V15Co (Cmmm) by HSE => density of states within about 0.4 eV of the Fermi level 1.054 states/eV per atom
IrIn2BiO8 (Cmmm), under biaxial strain of +1.6% in the (001) plane, other dimensions fixed by SevenNet-l3i5 (machine-learned potential) => energy relative to the unstrained cell 6.570 meV/atom, mean in-plane stress, positive in tension 4.757 GPa
Ti5Nb4Al (P4/mmm), with the lattice vectors of Ti5W4Al by v2-sregTM => density of states within about 0.2 eV of the Fermi level 1.548 states/eV per atom
C7H4F2Se (P21/m), at 0.5 gigapascals by HSE06+D3 => calculated band gap 2.01 eV